Calculated properties

When Pd$_{9}$BiSb$_{2}$ (P4/mmm, No. 123) is calculated with r2SCAN, the L* (CIELAB colour) is 84, the colour parameter a* is 1, the b* value is 2 and the CIE 1976 a,b chroma is 3.

When K3UBr6 (P21/c) is calculated with r²SCAN+U, the magnetic moment is 0.3 μB per atom.

We ran r2SCAN on Cu10Fe2Sb4S13 (I-42m) and found that its ⟨μ$_{spin}$(Fe)⟩ including induced moments is 3.89 μB.

We ran r²SCAN+U on ZnCr$_{2}$O(PO$_{4}$)$_{2}$ (Pnma, No. 62) and found that its spin splitting between the valence band edges is 1.59 eV and its energy separation between the spin-up and spin-down conduction band minima is 0.50 eV.